Compound & Symmetry & System & Method & Remark & Result \\
\hline
InGaZnO4 & - & recoiling O atom, layered, Ga/Zn-ordered structure, axes b < a < c, bonded to 1 Ga and 3 In, 182-atom cell at 0 K, kicked about 3° off [001], 56° from pointing at a bonded neighbour, on a line that passes 1.7 Å from the O atom 4.5 Å ahead, one trajectory after a recoil of 15.7 eV & DFT-r2SCAN & not checked against measurements & E$_{stored}$ (relaxed defect configuration) 5.04 eV \\
La at the Mo(110)/α-Al$_{2}$O$_{3}$(0001) coincidence interface with Al-terminated α-Al$_{2}$O$_{3}$ & - & 0.77 nm² of interface per solute atom, surface cell ratio 11:4, relative rotation 7.1°, residual Al$_{2}$O$_{3}$ strain 2.4% / -3.9% & RPBE & not checked against measurements; an idealized interface, with no sites tried inside the Al2O3; the cell's two interfaces act on each other across the thin layer; a lower, rearranged form isn't counted & minimum segregation energy over all sites, relative to a substitutional site in bulk Mo (negative if bound) -3.64 eV \\
dmap adsorbed on Ni/Si-terminated NiSi(111) precovered with 13.0 Si per nm² & - & 1.54 nm² cell, dmap: 1-dimethylamino-2-propoxide & optB88-vdW//rev-vdW-DF2 & the same calculation in rev-vdW-DF2 missed its lab check on clean surfaces; the search may have missed a lower arrangement of the layer & E$_{form}$ using CH$_{4}$, H$_{2}$O, NH$_{3}$ and H$_{2}$ gases as references 2.64 eV \\
unsupported (001) nanosheet comprising 6 cationic layers of m-HfO$_{2}$ (P21/c) & - & 2×1 cell, bare, 1 Y_Hf + 1 H_i per 53 Å² cell, dopants in the outermost cation layer & r2SCAN+rVV10 & not checked against measurements & average effective coordination number of Y 4.1; average bond length around yttrium 2.192 Å; mean net atomic charge of Y from Bader analysis 2.23 e; minimum Y–H distance 2.91 Å; mean change in the vectors of bonds distant from the dopant sites 0.01 Å \\
(0001)-oriented wurtzite Al$_{0.67}$Sc$_{0.33}$N between shorted (110)-oriented tungsten electrodes & - & 8 cation planes thick, ordered alloy with zigzag chains of the rarer cation, bcc W strained to fit the film, abrupt single-domain model, with 1/3 N removed for each outermost cation at its top interface, polarized away from the top interface, planes counted from the interface that the polarization points away from & r2SCAN+rVV10 & not checked against measurements & cation–anion polar displacement along the film normal in cation plane 2 0.52 Å; cation–anion polar displacement along the film normal in cation plane 3 0.52 Å; cation–anion polar displacement along the film normal in cation plane 4 0.52 Å; cation–anion polar displacement along the film normal in cation plane 5 0.52 Å; cation–anion polar displacement along the film normal in cation plane 6 0.52 Å; cation–anion polar displacement along the film normal in cation plane 7 0.52 Å \\
amorphous indium zinc oxide with an atomic In:Zn ratio of 2:1 & - & O atom (bonded to 4 In; 2.95 Å from the defect) at interstitial H (charge -1; as H on metal; nearest metals In at 1.8 Å, In at 1.9 Å, Zn at 2.6 Å, In at 3.2 Å and Zn at 3.5 Å) & HSE06 on r2SCAN geometries & such values missed their lab check; a learned potential made the glass; usually not the lowest form at this charge & electric quadrupole coupling constant C_Q of the O-17 nucleus 1.53 MHz \\
Al7BN8 & Cm & interstitial Cr, an ordered alloy, with the pure elements as reservoirs & r2SCAN with HSE06 band edges & a lower state may be missing; not checked against measurements & defect formation energy at mid-gap 3.38 eV; favoured charge state with the Fermi energy at the middle of the band gap 1 e \\
amorphous In-Ga oxide (In:Ga = 3:1) & - & In atom (bonded to 5 O; to 6 O without the defect; 2.58 Å from the defect) at an O vacancy holding one H (charge +1; as H on metal; the missing O was bonded to 3 In and 1 Ga; nearest metals In at 2.0 Å, In at 2.4 Å, Ga at 2.5 Å, In at 2.6 Å and In at 2.8 Å) & DFT-r2SCAN & such values missed their lab check, which had only other elements; a learned potential made the glass; includes a lasting rearrangement of the glass; the sign means little, as η is near 1 & C_Q(¹¹⁵In) -256 MHz; η (EFG) 0.99 \\
layered hexagonal (held flat) Zn0.67Mg0.33O with Sr on 4.17% of the cation sites & - & stress-free, one quasi-random Zn30Mg16Sr2O48 cell & DFT (LDA) & not checked against measurements & ΔE relative to wurtzite 60.0 meV per formula unit \\
the reaction Cu(acac)* → Cu(CH3C(O)CHC(CH2)O)* + H* on Al/Cu-terminated η2-CuAl(001) (axes b < c < a) & - & acac: acetylacetonate & RPBE//rev-vdW-DF2 & - & activation energy from the adsorbed reactant 0.93 eV \\
otherwise H-terminated Si(110) & - & band of the O-H stretch of OH bonded to Si (one mode per cell) at the reacting site after the step H2O(g) → OH* + H* (at two bonded surface atoms (bare Si and bare Si)), 1.3 nm² supercell & rev-vdW-DF2 & the product may have lower forms & mean bond distance of the stretching bonds 0.975 Å \\
alpha-Al$_{2}$O$_{3}$ & No. 167 & Mo atom occupying an Al lattice site, spin magnetic moments of 0 and 1 μB in charge states -3 and -4, respectively, metastable in charge state -3 & DFT-HSE06 & a lower electronic state was found; an unsure charge correction; such energies were too low in their lab check & vertical emission energy for radiative electron capture at charge state -3 0.61 eV; vertical optical transition energy for electron ionization at q = -4 2.75 eV; vertical emission energy for radiative capture of a hole by the defect in charge state -4 5.37 eV; Franck-Condon photoionization energy for hole release from charge -3 7.50 eV \\
fluorite CeO$_{2}$ & - & Rh atom occupying a Ce lattice site & DFT-r2SCAN & - & shortest Rh–O bond length, q = +5 1.93 Å; off-centre displacement of the Rh atom at charge +5 0.50 Å; shortest Rh–O bond length, q = +4 1.92 Å; off-centre displacement of the Rh atom at charge +4 0.47 Å; shortest Rh–O bond length, q = -1 2.13 Å; off-centre displacement of the Rh atom at charge -1 0.00 Å \\
the reaction Ir(C2H4)2(acac)* → Ir(CH3C(O)CC(CH3)O)(C2H4)2* + H* on Ir(211) precovered with 7.7 NH per nm² & - & 1.82 nm² cell, acac: acetylacetonate & optB88-vdW//rev-vdW-DF2 & the same calculation in rev-vdW-DF2 missed its lab check on clean surfaces' barriers; the barrier may be far too high, as the path may not begin at the reactant's lowest pose & activation energy from the adsorbed reactant 2.07 eV; apparent activation energy relative to the gas-phase reactant 0.39 eV \\
amorphous indium gallium oxide with an atomic In:Ga ratio of 2:1 & - & O atom (bonded to 3 In and 1 Ga; 2.59 Å from the defect) (the lower in coupling of 2 such) at an O vacancy holding two H (charge 0; as two H on metals; the missing O was bonded to 1 In and 2 Ga; nearest metals Ga at 1.9 Å, Ga at 2.0 Å, In at 2.5 Å, In at 3.1 Å and In at 3.3 Å) & DFT-r2SCAN & such values missed their lab check; a learned potential made the glass & electric quadrupole coupling constant C_Q of the O-17 nucleus -3.11 MHz; η (EFG) 0.62 \\
baddeleyite-type HfO$_{2}$ & - & Li interstitial next to a Ti atom occupying a Hf lattice site, charge +1, atom: O with 1 Ti at 1.95 Å, 1 Li at 2.10 Å and 2 Hf at 2.15 to 2.21 Å, 2.0 Å from the defect & HSE06 ΔSCF on r2SCAN geometries & such values missed their lab check & O 1s core-level shift relative to the same site in the perfect crystal 0.33 eV; O 1s core-level shift with respect to the site-averaged pristine bulk value 0.07 eV \\
interstitial Ga near the a-SiO$_{2}$/a-InGaZnO$_{4}$ interface (model 2) & - & 0.9 Å deep in a-InGaZnO$_{4}$ from interface 2, 5 O bonded in charge state +3, 3 O + 1 Si bonded in charge state +1 & DFT-HSE06 & one site in one model & net spin polarization N↑ − N↓ in charge state +1 0.00 Bohr magnetons; d$_{min}$ of the Ga atom (bond to O, q = +1) 1.881 Å; Q(Ga) from IAO analysis, charge state +1 0.68 e \\
RhSi & No. 62 & Mg atom occupying a Si lattice site & DFT-r2SCAN & not checked against measurements & heat of solution of magnesium (references: bulk Mg and bulk Si) 1.45 eV \\
diamond(111), with one H on each top C atom, after replacing 1.1 H per nm² by Cl & - & surface unit cell of 0.88 nm² & r2SCAN+rVV10 & from a provisional projection & mean Cl-C ICOHP for added Cl bonded to 1 C -6.57 eV; avg. Cl-C bond order from ICOBI, added Cl on 1 C 0.86 \\
pristine Ta(110) surface & - & reaction F* + SiF3* → SiF4 (ligand's removal by a reducing agent's fragment; following SiF4 → SiF3* + F*; the grafted Si is bonded to three Ta of the surface), surface cell area 1.23 nm² & RPBE//r2SCAN+rVV10 & not checked against measurements; its electronic state is in doubt & activation barrier 0.92 eV \\
Ta4N5 & I4/m & C trapped at a vacancy of Ta, C next to 1 N, host N displaced off the lattice sites & DFT-r2SCAN & - & C Bader charge -0.10 e; carbon atomic volume V from Bader partitioning 9.0 Å3 \\
TiSi$_{2}$ & No. 63 & La atom occupying a Ti lattice site & PBEsol on r2SCAN geometries & not checked against measurements & heat of solution of lanthanum (references: bulk La and bulk Ti) 3.35 eV \\
one F atom replacing one O atom in amorphous In-Ga oxide (In:Ga atomic ratio 1:5) & - & site-averaged & DD-PBE0 & a learned potential made the glass; not checked against measurements; a lower hop is often missed; one hop doesn't show how mobile it is & minimum F jump barrier, charge state +1 1.43 eV \\
Rh in place of one Ru atom in the top plane of the Ru(0001) surface & - & - & r2SCAN+rVV10 on rescaled rev-vdW-DF2 geometries & the same calculation in rev-vdW-DF2 missed its lab check on pure metals & E$_{sub}$ (Rh replacing Ru, solid Rh and Ru as references) -0.26 eV; seg. energy (ref. like site at depth 4.2 Å, negative favors this site) -0.22 eV \\